{"compound": "SrZn3Sb3", "space_group": "R-3", "system": "121Sb Mössbauer spectrum", "method": "r²SCAN+rVV10", "δIS (Sb, rel. to InSb) [mm/s]": 0.36, "quadrupolar coupling constant at the Sb nucleus [mm/s]": 4.73, "principal EFG component Vzz at the Sb site [×10²¹ V/m²]": -10.8, "antimony electric field gradient (EFG) asymmetry parameter": 0.86}
{"compound": "Li6Nd(BO3)3", "space_group": "P21/c", "method": "DFT (r2SCAN)", "remark": "4f levels left out", "band gap pressure coefficient [meV/GPa]": 45.3, "computed band gap volume deformation potential [eV]": -3.56, "computed V(∂Eg^dir/∂V) [eV]": -3.56, "bulk modulus −V(∂P/∂V) [GPa]": 78.6}
{"compound": "hexagonal NaMo3Se3", "space_group": "P63/m", "method": "DFT (r2SCAN)", "B/G ratio": 2.00, "longitudinal wave velocity [km/s]": 3.33, "sound velocity vT (shear mode) [km/s]": 1.82, "average acoustic velocity [km/s]": 2.03, "T_Debye [K]": 218, "minimum lattice thermal conductivity [W/(m·K)]": 0.50}
{"compound": "LiScSi2O6 clinopyroxene", "space_group": "P21/c", "method": "DFT (r2SCAN)", "Sc NQCC (absolute value) [MHz]": 6.12, "highest Sc NQR frequency [MHz]": 1.20}